Simulation summary

Task: estimate the r2SCAN ΔSCF on r2SCAN+rVV10 geometries result for a Hf atom (in Cl2HHfO; bonded to O and 2 Cl, and to 2 O of the surface) of the adsorbed product of the step O-HfCl3* + H2O → O-HfCl2(OH)* + HCl (earlier: HfCl4 binds at O-H and loses Cl as HCl) on amorphous HfO<sub>2</sub> with a surface OH density of 6.7 nm⁻² (surface coverage 0.84 nm⁻²) (remark: its lab check passed, but had no case like this; one small patch, and a learned potential made the glass; its calibration, in a metal, may not carry over; the product may have lower forms; less sure for a transition metal in a compound).
Answer: hafnium 4f7/2 ionisation energy referred to the adsorbate-free surface's vacuum level after calibration against a single measured line 21.27 eV